DFT results

## triclinic C$_{26}$H$_{30}$N$_8$O$_6$S$_2$ (P$\bar{1}$)
r2SCAN+rVV10 results
H–N nearest-neighbor distance: 1.01 Å
C–H nearest-neighbor distance: 1.08 Å
d$_{NN}$(N–N): 1.26 Å
C–N nearest-neighbor distance: 1.33 Å
d$_{NN}$(C–C): 1.38 Å
O–S nearest-neighbor distance: 1.47 Å

## Cs4Mn3Cl10 (I4/mmm)
r2SCAN+U+rVV10 results
Mn–Cl nearest-neighbor distance: 2.51 Å
Cs–Cl nearest-neighbor distance: 3.46 Å

## orthorhombic MoTa$_2$W$_5$ (Pbam)
DFT (r2SCAN) results
Ta–Mo nearest-neighbor distance: 2.75 Å
d$_{NN}$(W–W): 2.76 Å

## orthorhombic EuF$_7$RbZr (Cmcm)
DFT (r2SCAN) results
Zr–F nearest-neighbor distance: 2.03 Å
Eu–F nearest-neighbor distance: 2.37 Å
Rb–F nearest-neighbor distance: 2.98 Å

## K2BiScTe4 (P2/m)
r2SCAN+rVV10 results
Sc–Te nearest-neighbor distance: 2.97 Å
Bi–Te nearest-neighbor distance: 3.12 Å
K–Te nearest-neighbor distance: 3.43 Å

## trigonal Cl$_6$Hg$_3$Se$_2$Zr (P$\bar{3}$m1)
r2SCAN+rVV10 results
Zr–Cl nearest-neighbor distance: 2.47 Å
Hg–Se nearest-neighbor distance: 2.52 Å

## monoclinic Cl$_8$Np$_2$Sn (C2/m)
r2SCAN+rVV10 results
Np–Cl nearest-neighbor distance: 2.76 Å
Sn–Cl nearest-neighbor distance: 2.81 Å

## monoclinic As$_2$MgNiO$_7$ (P2$_1$/c)
r2SCAN+U results
As–O nearest-neighbor distance: 1.65 Å
Ni–O nearest-neighbor distance: 1.97 Å
Mg–O nearest-neighbor distance: 2.06 Å